According to a mean-field microkinetic model on r2SCAN+rVV10//rev-vdW-DF2 (worse than guessing on published processes), thermal ALD of Ir on Ir(111) from Ir(C2H4)2(acac), then H2O2 (doses: 10 Pa for 2 s then 100 Pa for 10 s, with 5 s purges, acac: acetylacetonate) (remark: this model missed its lab check; the model has no sink for the precursor's carbon, so any that stays limits growth; self-limited growth) has a net Ir growth per cycle (200 °C) of 1.6 atoms/nm², a net Ir growth per cycle (300 °C) of 1.9 atoms/nm² and a net Ir growth per cycle (400 °C) of 2.3 atoms/nm².